Computed values

Within ωB97X-D3(BJ), gaseous Cr(CO)4(OH2) (name: aquatetracarbonylchromium) is found to have a largest C-Cr-O angle of 150 degrees.